Computed values

r2SCAN predicts that W2C (space group I4/mcm) has a density of states within about 0.2 eV of the Fermi energy of 0.484 states/eV per atom. vdW-DF2 gives SnGe3 (space group R3m) a density of states within about 0.2 eV of the Fermi energy of 0.148 states/eV per atom.